{"compound": "TiRuCu2", "space_group": "P4/mmm", "method": "MACE-MPA-0 (machine-learned potential)", "bulk modulus K [GPa]": 192}
{"compound": "hexagonal V₂AlO", "space_group": "P6₃/mmc, #194", "method": "mBEEF", "average DOS within approximately ±0.2 eV of the Fermi level [states/eV per atom]": 0.702}
{"compound": "rhombohedral ordered Hg₀.₈Zn₀.₂Se", "space_group": "R3m, #160", "method": "PET-OMat-S (machine-learned potential)", "GH [GPa]": 15.59, "Hill-averaged Young's modulus [GPa]": 41.71, "elastic constant C11 [GPa]": 67.49, "elastic constant C12 [GPa]": 31.50, "elastic constant C13 [GPa]": 28.45, "elastic constant C33 [GPa]": 75.13}
{"compound": "tetragonal ZrSe", "space_group": "P4/nmm, #129", "method": "SOGGA11", "remark": "doubtful: it relaxed to a cell whose proportions differ from the given one's by over 8%", "average DOS within approximately ±0.4 eV of the Fermi level [states/eV per atom]": 0.646}
{"compound": "Hg4CdSe2Te3", "space_group": "Imm2", "system": "-1% biaxial strain in the (010) plane", "method": "r2SCAN", "lattice constant a [angstrom]": 4.508, "unit cell dimension b [angstrom]": 4.600, "unit-cell parameter c [angstrom]": 31.43, "volumetric mass density [g/cm3]": 7.416, "mean nearest-neighbour distance [angstrom]": 2.751, "shortest Hg–X distance (X in the first shell) [angstrom]": 2.684}
{"compound": "rhombohedral Sr₆Ca₂N₄Se", "space_group": "R3m, #160", "method": "r2SCAN", "remark": "without LO-TO splitting", "top zone-centre optical mode [cm^-1]": 443}
{"compound": "tetragonal BaMgBiF", "space_group": "P4/nmm, #129", "method": "PBEsol", "remark": "doubtful", "relative permittivity εr (electronic contribution, averaged over directions)": 8.748, "static refractive index n(0) averaged over directions": 2.958}
{"compound": "orthorhombic Si₆C₃Sn₂Ge", "space_group": "Fmm2, #42", "method": "HSE06", "ΔHf [eV/atom]": 0.41}
{"compound": "cubic NbW₂Mo", "space_group": "F4̄3m, #216", "method": "PBEsol", "average Fermi velocity [10⁵ m/s]": 7.633, "GH [GPa]": 123.6, "Hill-averaged Young's modulus [GPa]": 322.8, "elastic constant C11 [GPa]": 483.1, "elastic constant C12 [GPa]": 174.1, "elastic constant C44 [GPa]": 106.4}
{"compound": "rhombohedral KScC₂O₆", "space_group": "R3̄, #148", "method": "r2SCAN", "ε(0)": 7.8}
{"compound": "orthorhombic Rb₃K₃OSe₂", "space_group": "Fmm2, #42", "method": "PBEsol", "ΔHf [eV/atom]": -1.01}
{"compound": "AuAg3In2", "space_group": "Pm", "method": "r2SCAN+rVV10", "ΔHf [eV/atom]": -0.07}
{"compound": "Ta2SiC", "space_group": "Immm", "method": "HSE06", "average DOS within approximately ±0.2 eV of the Fermi level [states/eV per atom]": 0.198, "average Fermi velocity [10⁵ m/s]": 6.658}
{"compound": "orthorhombic BaCaIrAgN", "space_group": "Imma, #74", "system": "(001) biaxial strain, ε = -1%", "method": "HSE06", "remark": "without LO-TO splitting", "top zone-centre optical mode [cm^-1]": 883}
{"compound": "orthorhombic LaAuAl", "space_group": "Imm2, #44", "method": "PET-OMat-S (machine-learned potential)", "ΔHf [eV/atom]": -0.78}
{"compound": "trigonal elemental selenium", "space_group": "P3₁21, #152", "system": "(101̄0) biaxial strain, ε = -2.25%", "method": "vdW-DF2", "lowest zone-center optical phonon frequency (negative if imaginary) [cm^-1]": 95.65}